Simulation summary

Calculations on an O atom (neighbours Ga at 1.82 Å (which has 4 O), Ga at 1.85 Å (4 O), Ga at 2.01 Å (4 O); 2.6 Å from the defect) at interstitial H (charge -1; as H on metal; nearest metals Ga at 1.6 Å, In at 2.7 Å, Ga at 2.7 Å, Ga at 2.9 Å and Zn at 2.9 Å) in amorphous InGaZnO4 of low density (5.24 g/cm³) with DFT (r2SCAN) (remark: not checked against measurements; a learned potential made the glass; usually not the lowest form at this charge; without the cell's charged background, about 0.2 eV higher per unit of positive charge; with the core hole its sign may differ) yield an O 1s binding energy shift without final-state effects, relative to the O average in the defect-free film of 0.10 eV and a ΔE_B(O 1s, initial state) with respect to the same site in the defect-free cell of -0.53 eV.